First-principles data

AlGa2InAs4 in I-42m, tetragonal by GGA-PBEsol (remark: without LO-TO splitting) => highest-frequency Γ mode without LO–TO splitting 362 1/cm
SnNi2Sb in P-6m2, hexagonal by BLYP => ΔHf -0.2 eV atom⁻¹
AgTlSe in Pnma by GGA-PBEsol => theoretical minimum direct band gap 0.562 eV
SnAuNi3Ag in R3m, rhombohedral by HSE06 hybrid DFT => ΔHf 0.1 eV atom⁻¹
PdPtF6 in R-3 by GGA-PBEsol => ΔHf -1.2 eV atom⁻¹
Pd4Ru3CoSi4 in I-42m, tetragonal by r2SCAN meta-GGA => theoretical energy band gap 0.0 eV
VW3N4 in Pm, monoclinic by r2SCAN meta-GGA => volume 11 A^3/atom
NiV3Ti2 in R-3m, rhombohedral by vdW-DF2 => ΔHf -0.1 eV atom⁻¹
BiTaNa2O6 in R3, rhombohedral, biaxial ε∥ = +1.6%, (10-10) plane by MACE-MPA-0 (machine-learned potential) (remark: doubtful) => strain energy 4.551 meV per atom, average in-plane normal stress (+ tensile, − compressive) 3.410 GPa
Al2MgGeN4 in I-42m, tetragonal by N12 => C33 250.0 GPa, C44 167.1 GPa, Poisson's ratio from the Hill-averaged bulk and shear moduli 0.261, longitudinal sound velocity vl (polycrystalline) 9.108 km/s, transverse acoustic velocity vT in polycrystalline form 5.179 km/s, Debye temperature from elastic constants 776.9 K
Ba3SeTe2 in P-3m1, trigonal by MACE-MPA-0 (machine-learned potential) => ΔHf -1.9 eV atom⁻¹
AgIrS2 in R-3m by vdW-DF3-opt1 => ΔHf -0.2 eV atom⁻¹